Be2Cd2HgTe5 (R3m), (11-20) slab, 8.6 Å film by PBE+D3(BJ) (remark: doubtful: it includes the strain energy of another functional's geometry) => surface energy 0.34 J/m²
La2Pd2Cd (P4/mbm), (101) surface, 5.3 Å film by PBEsol => surface energy 1.12 J/m²